DFT results

[PBEsol] GdAsO4 (space group I41/a): mh* (harmonic average over directions) = 1.892 m_e, maximum local spin moment = 6.888 μ_B
[r2SCAN+D3(BJ)] C5H4N2O3S2 (space group P-1) (remark: doubtful): mh* (harmonic average over directions) = 1.849 m_e
[PBEsol] ZnPb4S3Se2 (space group I4mm) (remark: doubtful: the gap is so narrow that the bands may be inverted): mh* (harmonic average over directions) = 0.755 m_e
[SCAN] aluminum monophosphide (space group F-43m), at the lattice parameters of AlAs: mh* (harmonic average over directions) = 0.334 m_e
[TPSS] WTeO6 (space group Cmmm) (remark: doubtful): mh* (harmonic average over directions) = 1.671 m_e
[PBEsol] TaRb3S4 (space group I-43m): mh* (harmonic average over directions) = 1.524 m_e
[PBEsol] LaInGe2O7 (space group C2/m) (remark: doubtful): mh* (harmonic average over directions) = 2.738 m_e
[rVV10] C18H10Cl2O2S2 (space group P-1): mh* (harmonic average over directions) = 5.608 m_e
[SCAN] In2Si4O11 (space group P-1) (remark: doubtful): mh* (harmonic average over directions) = 6.580 m_e
[PBEsol+D3(BJ)] AlHg2CsTe4 (space group I222) (remark: doubtful: it relaxed to a cell whose proportions differ from the given one's by over 8%): mh* (harmonic average over directions) = 0.449 m_e
[HSE06+D3(BJ)] C2H6Cd (space group P21/c) (remark: doubtful): mh* (harmonic average over directions) = 1.790 m_e
[PBEsol] In2Zn5S8 (space group I-4m2), +1.6% axial strain in the [110] direction: mh* (harmonic average over directions) = 0.450 m_e, strain-induced change in total energy = 0.712 meV/atom, σ_uniaxial (tensile > 0) = 0.750 GPa
[HSE06] K2GeClBr5 (space group I4mm) (remark: doubtful): mh* (harmonic average over directions) = 1.122 m_e
[r2SCAN] LuYC3N6 (space group R3): mh* (harmonic average over directions) = 1.060 m_e, median optical transition energy = 7.178 eV
[GLLB-SC] zinc-blende carborundum, +2% (111) biaxial strain: mh* (harmonic average over directions) = 0.614 m_e; vs measured: unstrained SiC (3C, F-43m): hole mass = 0.45 m_e
[r2SCAN+D3(BJ)] C6H10N2O4 (space group Ibam), at 6 GPa: mh* (harmonic average over directions) = 4.710 m_e
[vdW-DF-C09] Bi2Ca4O (space group I4/mmm), under +3.6% shear between [001] and [100]: mh* (harmonic average over directions) = 0.192 m_e, strain-induced change in total energy = 2.528 meV/atom, σ_shear = 0.876 GPa
[PBEsol] tetragonal scheelite bismuth vanadium tetraoxide (space group I41/a): mh* (harmonic average over directions) = 1.158 m_e
[r2SCAN] LaYTa2O8 (space group C2): mh* (harmonic average over directions) = 1.986 m_e
[rVV10] C2HCl5 (space group Pnma), P = 2 GPa: mh* (harmonic average over directions) = 2.376 m_e
[GAM] PbSr5S6 (space group P-31m): mh* (harmonic average over directions) = 0.724 m_e, shear modulus (VRH average) = 28.02 GPa, Young's modulus (Voigt–Reuss–Hill average) = 69.85 GPa, elastic constant C11 = 81.26 GPa, elastic constant C12 = 30.45 GPa
[r2SCAN] orthorhombic Bi2Se3 (space group Pnma), -1.5% uniaxial strain along [010]: mh* (harmonic average over directions) = 0.813 m_e, strain-induced change in total energy = 1.333 meV/atom, σ_uniaxial (tensile > 0) = -0.962 GPa; vs measured: unstrained Bi2Se3 (R-3m): hole mass = 0.12 m_e
[PBEsol] Al4ZnAs4S (space group R3m): mh* (harmonic average over directions) = 0.289 m_e
[HSE12s] MnNiTe2O8 (space group P-3m1) (remark: doubtful: the run may have ended in a false, metastable or unconverged electronic or spin state): mh* (harmonic average over directions) = 0.689 m_e, maximum local spin moment = 2.939 μ_B
[AM05] Ca2TeF2 (space group P-3m1) (remark: doubtful): mh* (harmonic average over directions) = 0.605 m_e
[MGGAC] PdRb2H6 (space group Fm-3m), -0.5% (001) biaxial strain (remark: doubtful): mh* (harmonic average over directions) = 4.190 m_e
[mBJ] Ba3GeS4 (space group P4/mmm), at the lattice parameters of Ba3SnS4: mh* (harmonic average over directions) = 0.463 m_e
[PBEsol] In2MgSiN4 (space group I-42m), +1.6% (001) biaxial strain: mh* (harmonic average over directions) = 0.876 m_e, strain-induced change in total energy = 3.002 meV/atom, mean biaxial stress (tension positive) = 2.356 GPa
[r2SCAN] ZnGaAlS4 (space group I-4), -2.4% biaxial strain in the (001) plane (remark: doubtful): mh* (harmonic average over directions) = 0.586 m_e
[r2SCAN] Zn4Mg2Se5S (space group P1): mh* (harmonic average over directions) = 0.386 m_e
[OFR2] scheelite-type yttrium vanadate: mh* (harmonic average over directions) = 2.254 m_e
[LDA] AuAgN2O6 (space group P2), P = 8 GPa: mh* (harmonic average over directions) = 1.338 m_e